Calculated properties

[HSE06 ΔSCF on r2SCAN+rVV10 geometries] bare alpha-Al2O3 (0001), surface Al atom (bonded to 3 O, and to N of the adsorbate; 0.3 Å above the adsorbate-free surface's top heavy atom; one of 3 alike) beside intact adsorbed Zr(NEtMe)4, surface concentration Γ = 0.73 nm⁻² (remark: its lab check passed, but had no case like this; its calibration, in a metal, may not carry over): Al 2p3/2 core-electron binding energy (CEBE) from the adsorbate-free substrate's vacuum level on a scale anchored to one measured line = 77.93 eV